Simulation summary

* tetragonal Ba2SrGeO (P4/mmm, tetragonal): r²SCAN+rVV10 volume-normalized absorption cross section of a small nanosphere in water (400–700 nm) 17 μm²/μm³, volume-normalized absorption cross section of a small nanosphere in water (700–1350 nm) 5.5 μm²/μm³
* tetragonal Sr2In4Ga3Al (P-4m2, tetragonal): r2SCAN volume-normalized absorption cross section of a small nanosphere in water (400–700 nm) 10 μm²/μm³, volume-normalized absorption cross section of a small nanosphere in water (700–1350 nm) 4.6 μm²/μm³
* orthorhombic MgAgAl (Amm2, orthorhombic): r2SCAN volume-normalized absorption cross section of a small nanosphere in water (400–700 nm) 9.7 μm²/μm³, volume-normalized absorption cross section of a small nanosphere in water (700–1350 nm) 2.5 μm²/μm³
* tetragonal Sc3Mo4 (I4/mmm, tetragonal): r2SCAN volume-normalized absorption cross section of a small nanosphere in water (400–700 nm) 11 μm²/μm³, volume-normalized absorption cross section of a small nanosphere in water (700–1350 nm) 4.3 μm²/μm³
* CaRh2Sn (P4/mmm): r2SCAN volume-normalized absorption cross section of a small nanosphere in water (400–700 nm) 20 μm²/μm³, volume-normalized absorption cross section of a small nanosphere in water (700–1350 nm) 4.9 μm²/μm³
* Sr2Rh12P7 (P-3): r2SCAN volume-normalized absorption cross section of a small nanosphere in water (400–700 nm) 14 μm²/μm³, volume-normalized absorption cross section of a small nanosphere in water (700–1350 nm) 4.5 μm²/μm³
* orthorhombic Y2Ni2Zn (Immm, orthorhombic): r2SCAN volume-normalized absorption cross section of a small nanosphere in water (400–700 nm) 16 μm²/μm³, volume-normalized absorption cross section of a small nanosphere in water (700–1350 nm) 5.6 μm²/μm³
* rhombohedral Sr2Mg2Al15 (R-3m, rhombohedral): r2SCAN volume-normalized absorption cross section of a small nanosphere in water (400–700 nm) 6.8 μm²/μm³, volume-normalized absorption cross section of a small nanosphere in water (700–1350 nm) 2.1 μm²/μm³
* YScGa6 (P-6m2): r2SCAN volume-normalized absorption cross section of a small nanosphere in water (400–700 nm) 9.2 μm²/μm³, volume-normalized absorption cross section of a small nanosphere in water (700–1350 nm) 3.0 μm²/μm³
* ErSi (Cmcm): r2SCAN volume-normalized absorption cross section of a small nanosphere in water (400–700 nm) 12 μm²/μm³, volume-normalized absorption cross section of a small nanosphere in water (700–1350 nm) 7.4 μm²/μm³
* Ti5P2 (C2/c): r2SCAN volume-normalized absorption cross section of a small nanosphere in water (400–700 nm) 16 μm²/μm³, volume-normalized absorption cross section of a small nanosphere in water (700–1350 nm) 4.5 μm²/μm³
* Y3Pt2Ga9 (Immm): r2SCAN volume-normalized absorption cross section of a small nanosphere in water (400–700 nm) 12 μm²/μm³, volume-normalized absorption cross section of a small nanosphere in water (700–1350 nm) 4.3 μm²/μm³